DFT results

Crystal, Case, Method, Remark, Result
α-cristobalite SiO2(101) with 4.9 single silanols per nm², "reaction O-AlMe2* + glycol → O-AlMe(OCH2CH2OH)* + CH4 (co-reactant's ligand exchange; following O-H* + AlMe3 → O-AlMe2* + CH4; the grafted Al is bonded to one O and one OH of the surface), 1.63 nm² cell", transition-state theory on rev-vdW-DF2//r²SCAN+rVV10, r2SCAN+rVV10 missed its lab check on barriers, log10 of the rate constant (s⁻¹) for reaction from the adsorbed state at 100 °C 3.4; log10 of the rate constant (s⁻¹) for reaction from the adsorbed state at 200 °C 5.1; log10 of the rate constant (s⁻¹) for reaction from the adsorbed state at 300 °C 6.3; log10 of the rate constant (s⁻¹) for reaction from the adsorbed state at 400 °C 7.1
"fluorinated α-Al2O3(0001), with 10.2 F per nm²", "ligand transfer F* + AlCl(CH3)2 → CH3* + AlFCl(CH3), which hands CH3 to a top Al atom (originally bonded to 2 O and 2 F; already with 2 CH3 in place of as many F), 1.37 nm² cell", transition-state theory on r²SCAN+rVV10, this method missed its lab check on barriers; a lower path may exist; the barrier may be largely the molecule's release from another site; the products lie above the transition state; the starting surface has a lower form, log10 of the rate constant (s⁻¹) from the adsorbed state at 150 °C -20.7; log10 of the rate constant (s⁻¹) from the adsorbed state at 250 °C -14.5; log10 of the rate constant (s⁻¹) from the adsorbed state at 350 °C -10.3
"Ge(100)-(2×1), with one H on each dimer atom", "etch step (*Ge)2(*GeH)Ge(OCH3) + HCl(g) → (*Ge)2GeCl(OCH3) + *GeH2 (HCl breaking the Ge-Ge dimer bond), 1.28 nm² cell", transition-state theory on HSE06-D3(BJ)//r²SCAN+rVV10, r2SCAN+rVV10 missed its lab check on barriers; a proton is already shared or passed in the adsorbed state, log10 of the rate constant in s⁻¹ for reaction from the adsorbed state at 25 °C -13.3; log10 of the rate constant in s⁻¹ for reaction from the adsorbed state at 250 °C -1.8; log10 of the rate constant in s⁻¹ for reaction from the adsorbed state at 600 °C 4.3
(OH + H)/Si(100)-(2×1) at one pair per dimer with all OH along the same edge of the row, "reaction O-H* + AlMe2(OiPr) → O-AlMe(OiPr)* + CH4 (first ligand exchange), cell area 1.18 nm²", transition-state theory on rev-vdW-DF2//r²SCAN+rVV10, r2SCAN+rVV10 missed its lab check on barriers, log10 of the rate constant (s⁻¹) for reaction from the adsorbed state at 100 °C 3.6; log10 of the rate constant (s⁻¹) for reaction from the adsorbed state at 200 °C 5.5; log10 of the rate constant (s⁻¹) for reaction from the adsorbed state at 300 °C 6.7; log10 of the rate constant (s⁻¹) for reaction from the adsorbed state at 400 °C 7.6
β-Si3N4(0001) terminated with 6.0 NH2 and 6.0 NH groups per nm², "reaction N-H* + ScCp3 → N-Sc(C5H5)2* + CpH (first ligand exchange), cell area 1.50 nm²", transition-state theory on HSE06-D3(BJ)//r²SCAN+rVV10 with a ωB97M-V cluster correction, r2SCAN+rVV10 missed its lab check on barriers, log10 of the rate constant (s⁻¹) for reaction from the adsorbed state at 100 °C -9.2; log10 of the rate constant (s⁻¹) for reaction from the adsorbed state at 200 °C -4.5; log10 of the rate constant (s⁻¹) for reaction from the adsorbed state at 300 °C -1.5; log10 of the rate constant (s⁻¹) for reaction from the adsorbed state at 400 °C 0.6
"Ge-terminated Si(001)-(2×1), clean apart from the reaction site, with Ge as the top atomic layer", "reaction SiHCl2* → SiHCl* + Cl* (decomposition of an adsorbed fragment; the group's Cl moves to a surface Ge atom that is three or more bonds from its site, and its Si atom bonds to a surface Ge atom that is two bonds from its site) at the two atoms of one dimer (Ge-SiHCl2 and Ge-H), 2.36 nm² supercell", transition-state theory on r²SCAN+rVV10, this method missed its lab check on barriers; the reference surface relaxed to a lower form, log10 k (k in s⁻¹) at 400 °C 6.5; log10 k (k in s⁻¹) at 600 °C 7.8; log10 k (k in s⁻¹) at 800 °C 8.7
clean (10-10)-oriented AlN surface, "reaction GaCl3(g) → GaCl2* + Cl* (dissociative adsorption; GaCl2 goes to the N atom and Cl to the Al atom) at two top atoms that face each other across a trough (bare Al and bare N), 1.23 nm² supercell", transition-state theory on rev-vdW-DF2//r²SCAN+rVV10, r2SCAN+rVV10 missed its lab check on barriers; other bonds change too, log10 of the rate constant in s⁻¹ from the adsorbed state at 1100 °C 11.8; log10 of the rate constant in s⁻¹ from the adsorbed state at 1350 °C 12.0; log10 of the rate constant in s⁻¹ from the adsorbed state at 1600 °C 12.1